Computed values

SevenNet-l3i5 (machine-learned potential) predicts that rhombohedral In<sub>2</sub>Ga<sub>3</sub>Sb<sub>5</sub> (space group R3m) has an enthalpy of formation of -0.11 eV atom⁻¹.
PBEsol gives orthorhombic Ru<sub>2</sub>GeSi (space group Pmn2<sub>1</sub>) an enthalpy of formation of -0.42 eV atom⁻¹.